Simulation summary

At the DFT (r2SCAN) level, TaVO4 (I-4m2) (spin polarisation off) (remark: doubtful: it includes the strain energy of another functional's geometry) shows an energy relative to the ferromagnetic start of 1076 meV per V atom. At the DFT (r2SCAN) level, VHf3CN3 (Amm2) (spin polarisation off) (remark: doubtful: it includes the strain energy of another functional's geometry) shows an energy relative to the ferromagnetic start of 272.6 meV per V atom. According to DFT (LDA), SnVS4 (P3m1) (ferromagnetic (10-10) planes stacked antiferromagnetically) (remark: doubtful: it includes the strain energy of another functional's geometry) has an energy relative to the ferromagnetic start of 68.10 meV per V atom. At the TPSS level, vanadium(IV) oxide (VO2) (I4/mmm) (spin polarisation off) (remark: doubtful: it includes the strain energy of another functional's geometry) shows an energy relative to the ferromagnetic start of 100.7 meV per V atom. At the DFT (r2SCAN) level, YScV2O6 (P-3m1) (spins alternating (0001) planes) (remark: doubtful: it includes the strain energy of another functional's geometry) shows an energy relative to the ferromagnetic start of 1.49 meV per V atom. According to DFT (PBEsol), Mg2VO4 (Fd-3m) (no spin) has an energy relative to the ferromagnetic start of 251.0 meV per V atom. At the DFT (LDA) level, VInTe4 (P-6m2) (spin polarisation off) shows an energy relative to the ferromagnetic start of -0.01 meV per V atom. At the DFT (LDA) level, VInSe4 (P2_1/c) (ferromagnetic (001) planes stacked antiferromagnetically) (remark: doubtful: it includes the strain energy of another functional's geometry) shows an energy relative to the ferromagnetic start of 5.24 meV per V atom. According to DFT (r2SCAN), VZr2HfN4 (Pmm2) (spin polarisation off) (remark: doubtful: it includes the strain energy of another functional's geometry) has an energy relative to the ferromagnetic start of 523.6 meV per V atom. According to PBE+D3(BJ), tetragonal VPbO3 (ferromagnetic (110) planes stacked antiferromagnetically) (remark: doubtful) has an energy relative to the ferromagnetic start of -19.74 meV per V atom. At the DFT (PBEsol) level, V2NbHfO8 (C2/m) (spin polarisation off) (remark: doubtful: it includes the strain energy of another functional's geometry) shows an energy relative to the ferromagnetic start of 295.5 meV per V atom. At the DFT (r2SCAN) level, SbVS4 (P-6m2) (spin polarisation off) (remark: doubtful: it includes the strain energy of another functional's geometry) shows an energy relative to the ferromagnetic start of 214.3 meV per V atom.